Calculated properties

1. a vacancy of O at the 180° domain wall on (010) in polar orthorhombic (Pca21) HfO2, with the tetragonal pattern reversed and the polar layers in register, which is locally Pbca, charge +2, defect at (0.25, 0.75, 0.25) of the non-polar parent's cell, 3-fold O site, one defect per 106 Å² of wall: LDA on r²SCAN+rVV10 geometries (remark: not checked against measurements; uncorrected for its images' field, which can attract the wall) defect–domain-wall binding energy (positive = attractive) -0.002 eV, abs(E_domain 1 − E_domain 2) of the defect 0.000 eV